Computed values

[HSE03] Hg₂STe [I4̄2d], selenium-on-sulfur substitution (Se_S), 1 out of 8: theoretical electronic gap between occupied and empty levels = 0.000 eV
[r²SCAN] Mo2Se3Te [R3m], neutral Se vacancy (site 3 of 3), 24-atom cell: theoretical electronic gap between occupied and empty levels = 0.062 eV